crystal	space group	method	result
Y6Sb3TeSe2	C2/m	r2SCAN+rVV10	absorption cross section per particle volume (C_abs/V) for a small sphere immersed in water, 400 to 700 nm 12 μm²/μm³; absorption cross section per particle volume (C_abs/V) for a small sphere immersed in water, 700 to 1350 nm 18 μm²/μm³
C₁₀H₁₅N₃OS	P1̄, No. 2	r2SCAN+rVV10	elastic stiffness constant C45 1.4 GPa; elastic stiffness constant C46 -1.0 GPa; elastic stiffness constant C56 -1.5 GPa
CH₄CsN₃	Pnma, No. 62	r2SCAN+rVV10 shifted to the HSE06 gap	long-wavelength limit of the optical refractive index n∞ 1.76; ε∞ 3.08; index of refraction n for 589 nm light 1.78; long-wavelength Δn 0.121; birefringence at 589 nm 0.134; Vd 39
ScHBr₂	P6₃/mmc, No. 194	r2SCAN+rVV10	me* (DOS) 6.5 m0; effective density of states at the conduction band edge at 300 K 4.1e+20 per cm³; energy difference between the first and second conduction bands 0.10 eV; effective mass (holes) 1.1 m0; DOS effective mass m*_DOS (holes) 1.5 m0; effective density of states in the valence band at 300 K 4.8e+19 per cm³